First-principles data

Task: estimate the PBEsol ΔSCF on r²SCAN+rVV10 geometries result for an N atom (bonded to 2 H and N; donating an H bond to N) of intact adsorbed N2H4 on amorphous Si3N4 with 4.3 NH2 and 4.3 NH per nm² (coverage 0.86 per nm²) (remark: not checked against measurements; one small patch, and a learned potential made the glass; the surface is metastable, as it has a lower form).
Answer: N 1s binding energy shift relative to N bonded to 2 H and N in gas-phase N$_2$H$_4$ -1.59 eV

Task: estimate the HSE06 ΔSCF on r²SCAN+rVV10 geometries result for an N atom (bonded to 3 C, and to Hf of the surface) of intact adsorbed NEt3 on amorphous HfO$_2$ with 6.7 OH groups/nm² (coverage 0.84 per nm²) (remark: not checked against measurements; one small patch, and a learned potential made the glass).
Answer: core-level N 1s binding-energy shift (relative to N bonded to 3 C in gaseous NEt3) -0.26 eV

Task: estimate the r²SCAN ΔSCF result for N on O's site next to N on O's site in Si2N2O [Cmc21] (charge 0, atom: N with 1 N at 1.57 Å and 2 Si at 1.75 to 1.76 Å, part of the defect) (remark: such values missed their lab check).
Answer: N 1s core-level shift relative to the perfect crystal 0.65 eV, initial-state contribution to the N 1s core-level shift relative to the perfect crystal 1.04 eV and ΔE$_B$(N 1s) due to final-state effects (vs. the pristine host) -0.39 eV

Q: What does HSE06 ΔSCF on r²SCAN geometries give for C on N's site in wurtzite AlN [P63mc] (charge -1, atom: N with 4 Al at 1.87 to 1.92 Å, 3.1 Å from the defect) (remark: such values missed their lab check)?
A: The N 1s core-level shift relative to the perfect crystal is -0.63 eV.

Task: estimate the r²SCAN ΔSCF on r²SCAN+rVV10 geometries result for an N atom (in C4H11NSi; bonded to 2 C and Si; accepting an H bond from O) of the adsorbed product of the step O-SiMe2(NMe2)* + H → O-SiMe(NMe2)(CH2)* + H2 (earlier: SiMe2(NMe2)2 binds at O-H and loses NMe2 as HNMe2) on hydroxylated α-cristobalite SiO$_2$(101) (single silanols, 4.9 OH/nm²) (coverage 0.61 per nm²) (remark: not checked against measurements; the product may have lower forms).
Answer: ΔBE(N 1s) relative to N bonded to 2 C and 1 Si in Me2Si(NMe2)2(g) 0.90 eV, initial-state contribution to the N 1s core-level shift relative to N bonded to 2 C and Si in gas-phase SiMe2(NMe2)2 1.61 eV and core-hole screening component of the N 1s XPS chemical shift (relative to N with 2 C and one Si as bonded neighbors in SiMe2(NMe2)2 vapor) -0.71 eV

Q: What does r²SCAN ΔSCF on r²SCAN+rVV10 geometries give for an N atom (bonded to 2 H and N) of intact adsorbed N2H4 on bare Si(100), with buckled dimers (p(2×2)) (coverage 0.85 per nm²) (remark: not checked against measurements; at best metastable, as a reacted form is lower; less sure, as electrons probably drifted into a level that the hole pulls down)?
A: The N 1s binding energy shift relative to N bonded to 2 H and N in gas-phase N$_2$H$_4$ is -0.54 eV and the relaxation contribution to the N 1s chemical shift, referenced to nitrogen bonded to 2 H and one N in the free N$_2$H$_4$ molecule is -2.67 eV.

Q: What does PBEsol ΔSCF on HSE06 geometries give for an N atom (bonded to 3 Si at 1.74 to 1.76 Å; 5.9 Å from the defect's centre; 0.8 Å into the amorphous Si3N4 from the interface) at a Si vacancy with added 2 H (charge 0; 4.3 Å into the Si from the interface) in a stack of Si3N4 on Si(001) (remark: atoms' shifts narrowly missed their lab check; one small model of the interface)?
A: The ΔE$_B$(N 1s) referenced to the average line position inside the a-Si$_3$N$_4$ layer without the defect is -0.22 eV, the initial-state N 1s CLS vs. the mean line of the defect-free a-Si$_3$N$_4$ interior is -0.01 eV and the final-state contribution to the N 1s core-level shift relative to the mean line inside defect-free amorphous Si$_3$N$_4$ is -0.21 eV.

Task: estimate the RPBE ΔSCF on r²SCAN+rVV10 geometries result for an N atom (bonded to H, and to 3 Ir of the surface) of intact adsorbed NH on pristine Ir(111) (coverage 0.98 per nm²) (remark: not checked against measurements).
Answer: N 1s binding energy shift relative to N bonded to 3 H in gas-phase NH$_3$, with the work function of the adsorbate-free surface added -2.02 eV

Q: What does PBEsol ΔSCF on r²SCAN geometries give for a H interstitial in GaN (charge +1, atom: N with 1 H at 1.01 Å and 3 Ga at 1.95 Å, 1.0 Å from the defect) (remark: such values missed their lab check)?
A: The N 1s core-level shift relative to the perfect crystal is 1.17 eV.

Q: What does r²SCAN ΔSCF on HSE06 geometries give for an N atom (bonded to 2 Si at 1.60 to 1.62 Å with an angle of 144°; 2.8 Å from the defect's centre; 3.5 Å into the amorphous Si3N4 from the interface at the Ga face (0001) of GaN) at an N vacancy (charge -1; 5.1 Å into the amorphous Si3N4 from the interface at the Ga face (0001) of GaN) in a stack of GaN capped with Si$_3$N$_4$ on its polar surfaces (remark: atoms' shifts narrowly missed their lab check; one small model of the interface; includes a wider rearrangement of the stack)?
A: The N 1s BE shift vs. the same atom without the defect is -2.62 eV.

Task: estimate the PBEsol ΔSCF on r²SCAN+rVV10 geometries result for an N atom (bonded to 2 C, and to Zn of the surface) of intact adsorbed pyridine on pristine surface of amorphous InGaZnO$_4$ (coverage 0.86 per nm²) (remark: not checked against measurements; one small patch, and a learned potential made the glass).
Answer: core-level N 1s binding-energy shift (relative to N bonded to 2 C in gaseous pyridine) 1.36 eV

Task: estimate the r²SCAN ΔSCF on r²SCAN+rVV10 geometries result for an N atom (bonded to H, C and N, and to Ti of the surface) of intact adsorbed benzotriazole on clean C54-TiSi$_2$(001) (coverage 0.64 per nm²) (remark: not checked against measurements; the thin slab distorts; the surface is metastable, as it has a lower form).
Answer: core-level N 1s binding-energy shift (relative to N bonded to H, C and N in gaseous benzotriazole, after adding the adsorbate-free surface's work function) -2.46 eV, initial-state part of the N 1s shift (relative to N bonded to H, C and N in gaseous benzotriazole, after adding the adsorbate-free surface's work function) 0.15 eV and final-state (screening) part of the N 1s shift (relative to N bonded to H, C and N in gaseous benzotriazole, after adding the adsorbate-free surface's work function) -2.61 eV

Task: estimate the PBEsol ΔSCF on r²SCAN+rVV10 geometries result for an N atom (in C6H14N; bonded to 2 C, and to Ru of the surface) of the adsorbed product of the step SiH3(NiPr2) → SiH3* + NiPr2* on pristine Ru(0001) (coverage 0.99 per nm²) (remark: not checked against measurements; the product may have lower forms).
Answer: vacuum-referenced N 1s BE shift (adsorbate-free substrate's work function added) from the gas-phase SiH$_3$(NiPr$_2$) value for N with bonds to 2 C and Si -1.22 eV

Task: estimate the PBEsol ΔSCF on r²SCAN+rVV10 geometries result for an N atom (in C6H18HfN3; bonded to 2 C and Hf, and to Zr of the surface; one of 2 alike) of the adsorbed product of the step O-H* + Hf(NMe2)4 → O-Hf(NMe2)3* + HNMe2 on ($\bar{1}$11)-oriented monoclinic ZrO$_2$ after surface hydroxylation (4.5 × 10¹⁴ OH/cm² in bridging sites) (coverage 0.75 per nm²) (remark: not checked against measurements; the product may have lower forms).
Answer: N 1s ΔBE (ref.: N bound to 2 C and 1 Hf in gaseous Hf[N(CH3)2]4) -0.30 eV

Q: What does r²SCAN ΔSCF on r²SCAN+rVV10 geometries give for an N atom (bonded to 3 F, and to Mo of the surface) of intact adsorbed NF3 on pristine Mo(110) (coverage 0.89 per nm²) (remark: not checked against measurements; at best metastable, as a reacted form is lower)?
A: The N 1s binding energy shift relative to N bonded to 3 F in gas-phase NF$_3$, with the work function of the adsorbate-free surface added is -4.77 eV, the initial-state N 1s CLS vs N bonded to 3 F in NF$_3$(g), after adding Φ of the adsorbate-free surface is 1.06 eV and the final-state (FS) term of the N 1s CLS (ref. N bound to 3 F in NF$_3$ gas, adsorbate-free surface WF added) is -5.83 eV.